Rb5TlCl2Br4 (Cm) was studied in r²SCAN+SOC (remark: doubtful: it includes the strain energy of another functional's geometry), where its mixing enthalpy with respect to P-3m1 Tl$_3$ClBr$_2$ and P-3m1 Rb$_3$ClBr$_2$ equals 1.634 meV per atom.